diamond-cubic Ge [Fd-3m], Mn on Ge's site; DFT-r2SCAN; r_min(Mn–Ge), charge state q = 0 2.44 Å; displacement of Mn from the lattice site in charge state 0 0.07 Å; r_min(Mn–Ge), charge state q = -1 2.42 Å; displacement of Mn from the lattice site in charge state -1 0.09 Å